Calculated properties

Task: estimate the rigid-ion Morse (force field) result for MgZnSn<sub>2</sub>O<sub>6</sub> (Cm) (remark: without LO-TO splitting).
Answer: highest optical phonon frequency at Γ 763 cm-1